PdV, (001) film, thickness ≈ 12 Å, Co substituted for the outermost Pd by LDA → mean density of states in a window of roughly ±0.2 eV centred on EF 1.239 states/eV per atom
Bi2Ti (space group Fddd), (100) surface, d_slab = 4.3 Å by PBEsol (remark: doubtful) → mean density of states in a window of roughly ±0.2 eV centred on EF 0.869 states/eV per atom
SnCu2Zr (space group P6_3/mmc), (10-10) surface, d_slab = 11.1 Å by HSE12s → mean density of states in a window of roughly ±0.2 eV centred on EF 0.305 states/eV per atom
SnNi2Ce2 (space group Immm), (010) surface, d_slab = 11.5 Å by r2SCAN → mean density of states in a window of roughly ±0.2 eV centred on EF 1.085 states/eV per atom, spin polarization ratio near the Fermi energy 65.17 %, maximum atom-resolved spin moment 0.960 μ_B
PtAl3 (space group Pnma), (100) surface, 6.8 Å film by r2SCAN → mean density of states in a window of roughly ±0.2 eV centred on EF 0.147 states/eV per atom
CuNi8 (space group I4/mmm), (110) surface, d_slab = 20.8 Å by SOGGA → mean density of states in a window of roughly ±0.2 eV centred on EF 1.744 states/eV per atom, spin polarization ratio near the Fermi energy -78.37 %, maximum atom-resolved spin moment 0.712 μ_B
Y2Al3Si2 (space group C2/m), (001) surface, 19.3 Å film by LDA → mean density of states in a window of roughly ±0.2 eV centred on EF 0.429 states/eV per atom
Al4CoRh2Ir (space group R-3m), (10-10) surface, d_slab = 6.0 Å by PBEsol → mean density of states in a window of roughly ±0.2 eV centred on EF 0.532 states/eV per atom, spin polarization ratio near the Fermi energy -11.79 %, maximum atom-resolved spin moment 0.755 μ_B
HfAs (space group Cmcm), (110) surface, d_slab = 10.0 Å by HSE12s → mean density of states in a window of roughly ±0.2 eV centred on EF 0.421 states/eV per atom
GaInPd2Ca (space group P4/nmm), (100) surface, d_slab = 8.7 Å by PBEsol → mean density of states in a window of roughly ±0.2 eV centred on EF 0.499 states/eV per atom
GaFe2Ti3 (space group P4/mmm), (110) surface, d_slab = 8.2 Å by rMS-RPBEl → mean density of states in a window of roughly ±0.2 eV centred on EF 0.609 states/eV per atom
Sc3CP (space group Cmcm), (110) surface, d_slab = 6.6 Å by optPBE-vdW → mean density of states in a window of roughly ±0.2 eV centred on EF 1.035 states/eV per atom
Ag3Zr4 (space group I4/mmm), (100) surface, d_slab = 8.4 Å by r2SCAN → mean density of states in a window of roughly ±0.2 eV centred on EF 0.997 states/eV per atom
AuNb3 (space group P4/mmm), (110) surface, d_slab = 7.1 Å by r2SCAN → mean density of states in a window of roughly ±0.2 eV centred on EF 0.884 states/eV per atom
Ir5Fe (space group Cm), (010) surface, d_slab = 5.4 Å by HSE12s → mean density of states in a window of roughly ±0.2 eV centred on EF 0.584 states/eV per atom, spin polarization ratio near the Fermi energy -17.08 %, maximum atom-resolved spin moment 3.822 μ_B
Cu2MoTi3 (space group P4/mmm) by LDA → mean density of states in a window of roughly ±0.2 eV centred on EF 1.196 states/eV per atom
Mg2Ga2Al3 (space group C2/m), (100) surface, 14.2 Å film by HSE06 → mean density of states in a window of roughly ±0.2 eV centred on EF 0.308 states/eV per atom
NiRhMg4 (space group I422), (100) surface, d_slab = 6.2 Å by r2SCAN+rVV10 (remark: doubtful) → mean density of states in a window of roughly ±0.2 eV centred on EF 0.491 states/eV per atom
PtLa (space group Cmcm), (100) surface, d_slab = 3.9 Å by r2SCAN (remark: doubtful: the k-mesh, or the interpolation on it, may be too coarse) → mean density of states in a window of roughly ±0.2 eV centred on EF 0.596 states/eV per atom
Rh3Cr (space group P-6m2), (11-20) surface, d_slab = 8.0 Å by r2SCAN+rVV10 → mean density of states in a window of roughly ±0.2 eV centred on EF 1.215 states/eV per atom
Pd3Pt (space group P-6m2) by r2SCAN → mean density of states in a window of roughly ±0.2 eV centred on EF 1.932 states/eV per atom, average Fermi velocity 2.666 10⁵ m/s
GaNiPdMn (space group I-4m2), (100) surface, d_slab = 3.8 Å by r2SCAN → mean density of states in a window of roughly ±0.2 eV centred on EF 0.487 states/eV per atom, maximum atom-resolved spin moment 4.277 μ_B
CaMg5Cu2 (space group Immm) by PBEsol → mean density of states in a window of roughly ±0.2 eV centred on EF 0.475 states/eV per atom
L12 AuCu3 (space group Pm-3m), (311) surface, 4.5 Å film by vdW-DF3-opt2 → mean density of states in a window of roughly ±0.2 eV centred on EF 0.329 states/eV per atom
AuAsTe (space group P2_1/c), (001) surface, d_slab = 12.9 Å by PBEsol → mean density of states in a window of roughly ±0.2 eV centred on EF 0.401 states/eV per atom
HfNbCSn (space group P6_3mc), (10-10) surface, d_slab = 8.4 Å by r2SCAN+SOC → mean density of states in a window of roughly ±0.2 eV centred on EF 0.653 states/eV per atom
InPtRhHf, (100) film, thickness ≈ 8 Å, Tl substituted for the outermost In by r2SCAN → mean density of states in a window of roughly ±0.2 eV centred on EF 0.592 states/eV per atom
HfB12 (space group Fm-3m), (001) surface, d_slab = 7.3 Å by PBEsol → mean density of states in a window of roughly ±0.2 eV centred on EF 0.213 states/eV per atom
Mg4AgIn5 (space group P4/mmm), (110) surface, 9.1 Å film by PBEsol (remark: doubtful) → mean density of states in a window of roughly ±0.2 eV centred on EF 0.506 states/eV per atom
ZrSc4 (space group I4/m), (110) surface, d_slab = 5.1 Å by HSE06 → mean density of states in a window of roughly ±0.2 eV centred on EF 1.512 states/eV per atom
Ag3PdLa4 (space group P4/mmm) by HSE06 → mean density of states in a window of roughly ±0.2 eV centred on EF 0.762 states/eV per atom
AlFeMn (space group P4/nmm), (100) surface, d_slab = 7.0 Å by r2SCAN → mean density of states in a window of roughly ±0.2 eV centred on EF 0.494 states/eV per atom, spin polarization ratio near the Fermi energy -25.57 %, maximum atom-resolved spin moment 4.057 μ_B